Simulation summary

Q: What does GGA-PBEsol give for orthorhombic ScMnNi2P2 [Pmn21, no. 31] (biaxially strained by +1% in the (001) plane)?
A: The density of electronic states g(E) within roughly 0.4 eV on either side of the Fermi level is 0.563 states/eV per atom, the spin polarization ratio near the Fermi energy is 2.10 %, the largest local spin magnetic moment μ_spin is 3.066 μB, the E(ε) − E(0) is 1.836 meV per atom and the mean in-plane normal stress in the tension-positive convention is 2.291 GPa.

Task: estimate the GGA-PBEsol result for HfW2TiO8 [Pm] (-3% uniaxial strain along [010]).
Answer: density of electronic states g(E) within roughly 0.4 eV on either side of the Fermi level 0.332 states/eV per atom, E(ε) − E(0) 10.44 meV per atom and uniaxial stress σ (positive in tension) -9.784 GPa

Task: estimate the PW91 result for tetragonal RuCo2Ni2Si10 [I4mm, no. 107] (biaxially strained by -2.25% in the (001) plane).
Answer: density of electronic states g(E) within roughly 0.4 eV on either side of the Fermi level 0.282 states/eV per atom

Task: estimate the r²SCAN result for orthorhombic HfZrTi2Se8 [Pmm2, no. 25] (biaxially strained by +2% in the (001) plane) (remark: doubtful: the average over energy may be far from the value at the Fermi level itself, and can even change the other way).
Answer: density of electronic states g(E) within roughly 0.4 eV on either side of the Fermi level 0.226 states/eV per atom

Q: What does GGA-PBEsol give for TaMn2 [P63/mmc] (+0.8% biaxial strain in the (0001) plane)?
A: The density of electronic states g(E) within roughly 0.4 eV on either side of the Fermi level is 1.434 states/eV per atom, the E(ε) − E(0) is 2.159 meV per atom and the mean in-plane normal stress in the tension-positive convention is 3.566 GPa.

Q: What does GGA-PBE give for tetragonal SnGePb14 [P-4m2, no. 115] (remark: doubtful)?
A: The density of electronic states g(E) within roughly 0.4 eV on either side of the Fermi level is 0.368 states/eV per atom.

Q: What does GGA-PBEsol give for MgHf2Nb [Pmm2]?
A: The density of electronic states g(E) within roughly 0.4 eV on either side of the Fermi level is 1.018 states/eV per atom.

Task: estimate the PBE+D3(BJ) result for trigonal TaMo2SnSe3S5 [P3m1, no. 156].
Answer: density of electronic states g(E) within roughly 0.4 eV on either side of the Fermi level 0.330 states/eV per atom

Q: What does GGA-PBEsol give for monoclinic TiTaC2 [P2/m, no. 10] ([001] axis strained uniaxially by +1.5%)?
A: The density of electronic states g(E) within roughly 0.4 eV on either side of the Fermi level is 0.286 states/eV per atom, the E(ε) − E(0) is 3.518 meV per atom and the uniaxial stress σ (positive in tension) is 7.278 GPa.

Task: estimate the GFN1-xTB (tight binding) result for hexagonal NaC12 [P6/mmm, no. 191].
Answer: density of electronic states g(E) within roughly 0.4 eV on either side of the Fermi level 0.111 states/eV per atom

Task: estimate the GFN1-xTB (tight binding) result for spinel LiTi2O4 (biaxially strained by +1.5% in the (001) plane).
Answer: density of electronic states g(E) within roughly 0.4 eV on either side of the Fermi level 0.508 states/eV per atom, E(ε) − E(0) 1.765 meV per atom and mean in-plane normal stress in the tension-positive convention 2.166 GPa

Q: What does GGA-PBE give for Nb3Mo5N8 [Cm] (-0.8% uniaxial strain along [100]) (remark: doubtful: the differences between the cells may be largely numerical noise or rounding)?
A: The density of electronic states g(E) within roughly 0.4 eV on either side of the Fermi level is 0.451 states/eV per atom.